Calculated properties

B4 Hf1 Ti2 (space group #71), titanium-site vanadium, site fraction 1/10; DFT (r2SCAN); cell length a: 3.084 Å; b lattice parameter: 3.347 Å; cell length c: 13.87 Å; average distance from the dopant site to its 7 nearest neighbors: 2.363 Å; relative change in volume per atom: -0.935 %